Calculated properties

compound; symmetry; method; theoretical bandgap energy [eV]; measured
zinc indium selenide; Aem2, orthorhombic; PW91; 0.9; ZnIn2Se4 (phase not stated): band gap 1.82 eV (single crystal, photoelectric measurements)